DFT results

With WC, we obtain for the Fe3Sn (0001) surface (space group P63/mmc) (film thickness 6.4 Å) (remark: doubtful: it includes the strain energy of another functional's geometry) a surface energy σ of 1.8 J/m^2.
Calculations on the GaAlNP (11-20) surface (space group R3m) (film thickness 6.9 Å) with r2SCAN meta-GGA yield a surface energy σ of 0.5 J/m^2.
With PET-OMat-S (machine-learned potential), we obtain for the FeCoNi (100) surface (space group Imm2) (film thickness 3.7 Å) a surface energy σ of 2.4 J/m^2.
Calculations on the (110) surface of Sr (space group Im-3m) (6.6 Å film) with PW91 (remark: doubtful: it includes the strain energy of another functional's geometry) yield a surface energy σ of 0.3 J/m^2.
Calculations on the ordered WGe0.5Si1.5 (010) surface (space group Cmmm) (film thickness 11.9 Å) with DFT-LDA (remark: doubtful: it includes the strain energy of another functional's geometry) yield a surface energy σ of 2.6 J/m^2.
With DFT-LDA, we obtain for the TiTaSi4 (010) surface (space group P21/m) (film thickness 3.6 Å) a surface energy σ of 1.9 J/m^2.
With EAM (force field), we obtain for the (111) surface of bcc Fe (space group Im-3m) (5.7 Å film) a surface energy σ of 2.0 J/m^2. In the lab, Fe (Im-3m) shows a mean surface energy of 1.95 J/m².
With PET-MAD-S 1.6 (machine-learned potential), we obtain for the ordered HfTa0.5Nb0.5C2 (110) surface (space group P4/mmm) (film thickness 6.8 Å) a surface energy σ of 1.7 J/m^2.
With DFT-LDA, we obtain for the Co2Ni3 (001) surface (space group Immm) (film thickness 18.4 Å) (remark: doubtful: it includes the strain energy of another functional's geometry) a surface energy σ of 3.2 J/m^2.
Calculations on the zirconium diarsenide (001) surface (space group Pnma) (film thickness 18.2 Å) with PET-OMat-S (machine-learned potential) yield a surface energy σ of 1.2 J/m^2.
Calculations on the cubic cadmium difluoride (110) surface (film thickness 3.9 Å) with PET-OMAD-S (machine-learned potential) yield a surface energy σ of 0.5 J/m^2.
With DFT (PBE), we obtain for the ordered InP0.8As0.2 (100) surface (space group I-4m2) (film thickness 4.2 Å) a surface energy σ of 0.4 J/m^2.
With WC, we obtain for the (110) surface of PtSn4 (space group Ccce) (8.4 Å film) (remark: doubtful: it includes the strain energy of another functional's geometry) a surface energy σ of 0.7 J/m^2.
Calculations on the HfCoSi (110) surface (space group F-43m) (film thickness 4.1 Å) with r2SCAN+rVV10 (remark: doubtful: it includes the strain energy of another functional's geometry) yield a surface energy σ of 2.2 J/m^2.
With DFT (PBE), we obtain for the WRuO4 (100) surface (space group Cmmm) (film thickness 10.2 Å) a surface energy σ of 1.5 J/m^2.
With PET-OMAD-S (machine-learned potential), we obtain for the lithium hexafluoroaurate (10-10) surface (space group R-3) (film thickness 5.8 Å) a surface energy σ of 0.5 J/m^2.